DFT results

[HSE] GeSi2C2Sn in P3m1, +3.6% shear strain between [1-100] and [11-20]: density of electronic states g(E) within roughly 0.2 eV on either side of the Fermi level = 0.095 states/eV per atom
[r²SCAN] tetragonal ZnNi₂Sc₃ in P4/mmm: density of electronic states g(E) within roughly 0.2 eV on either side of the Fermi level = 0.621 states/eV per atom
[r²SCAN] Al4N3Sb in Pmm2, on the lattice of Al4N3As: density of electronic states g(E) within roughly 0.2 eV on either side of the Fermi level = 0.105 states/eV per atom
[HISS+SOC] trigonal Hf₂ScN₃ in P3̄m1: density of electronic states g(E) within roughly 0.2 eV on either side of the Fermi level = 0.198 states/eV per atom
[r²SCAN] InGa3P2Sb2 in P3m1, +1.5% biaxial strain in the (0001) plane: density of electronic states g(E) within roughly 0.2 eV on either side of the Fermi level = 0.033 states/eV per atom, strain energy per atom = 5.078 meV/atom, average in-plane stress (σxx + σyy)/2 (tensile > 0) = 2.038 GPa
[PBEsol+SOC] VPt in P4/mmm, +4.5% biaxial strain in the (100) plane, other dimensions held: density of electronic states g(E) within roughly 0.2 eV on either side of the Fermi level = 0.870 states/eV per atom, Fermi velocity averaged over the Fermi surface = 3.825 10⁵ m/s
[sX-LDA] tetragonal GaInS₂ in I4/mcm: density of electronic states g(E) within roughly 0.2 eV on either side of the Fermi level = 0.054 states/eV per atom
[r²SCAN+SOC] monoclinic Mo₅Sc in C2/m, +1.5% biaxial strain in (001), no Poisson relaxation: density of electronic states g(E) within roughly 0.2 eV on either side of the Fermi level = 0.672 states/eV per atom, strain energy per atom = 10.95 meV/atom, average in-plane stress (σxx + σyy)/2 (tensile > 0) = 6.906 GPa
[WC] orthorhombic AlLa₂Si in Amm2: density of electronic states g(E) within roughly 0.2 eV on either side of the Fermi level = 0.956 states/eV per atom, Fermi velocity averaged over the Fermi surface = 2.542 10⁵ m/s, ħω_p (directional average) = 2.920 eV, mean ρ0 × λ over crystal directions = 18.10 10⁻¹⁶ Ω m²
[DFT-LDA] ScTiW4 in F-43m: density of electronic states g(E) within roughly 0.2 eV on either side of the Fermi level = 0.678 states/eV per atom
[optB86b-vdW] hexagonal AlCr₂B in P6₃/mmc, uniaxially strained by +1.6% along [112̄0], zero transverse strain: density of electronic states g(E) within roughly 0.2 eV on either side of the Fermi level = 0.890 states/eV per atom
[OFR2] Sc3As2Se in Immm: density of electronic states g(E) within roughly 0.2 eV on either side of the Fermi level = 0.312 states/eV per atom
[HSE] trigonal GaInTe in P3m1, -2% [0001] uniaxial strain: density of electronic states g(E) within roughly 0.2 eV on either side of the Fermi level = 0.199 states/eV per atom, Fermi velocity averaged over the Fermi surface = 6.736 10⁵ m/s, strain energy per atom = -0.390 meV/atom, uniaxial stress σ (positive in tension) = -0.066 GPa
[r²SCAN] tetragonal RuLaSi in P4/nmm: density of electronic states g(E) within roughly 0.2 eV on either side of the Fermi level = 0.696 states/eV per atom
[HSE] hexagonal In₃Ti₄ in P6/mmm: density of electronic states g(E) within roughly 0.2 eV on either side of the Fermi level = 0.363 states/eV per atom, Voigt–Reuss–Hill shear modulus = 77.36 GPa, VRH-averaged elastic modulus E = 187.5 GPa, elastic modulus C11 = 212.1 GPa, elastic modulus C12 = 54.73 GPa, elastic modulus C13 = 58.20 GPa
[HSE] tetragonal Cu₂V₃ in I4/mmm, under 9 GPa pressure: density of electronic states g(E) within roughly 0.2 eV on either side of the Fermi level = 0.495 states/eV per atom